Q: What does r²SCAN+rVV10 give for the anatase polymorph of TiO<sub>2</sub> with 2 Mg and 4 Sb incorporated substitutionally at Ti sites for every 12 formula units (lowest-energy arrangement identified, zero stress, space group P-1) (remark: not checked against measurements)?
A: The average Mg bond length is 2.049 Å, the effective co-ordination number of magnesium is 5.9, the average Ti bond length is 1.947 Å, the effective co-ordination number of titanium is 5.7, the average Sb bond length is 1.972 Å and the effective co-ordination number of antimony is 6.

Q: What does r²SCAN+rVV10 give for rocksalt MgO with 1 Sc_Mg and 1 N_O per 16 f.u. (lowest-energy arrangement identified, zero stress, space group I4mm) (remark: not checked against measurements)?
A: The average Mg bond length is 2.108 Å, the minimum Mg bond distance d<sub>min</sub> is 2.076 Å, the effective co-ordination number of magnesium is 6, the maximum Mg displacement from the ideal position is 0.03 Å, the average Sc bond length is 2.116 Å and the minimum Sc bond distance d<sub>min</sub> is 2.006 Å.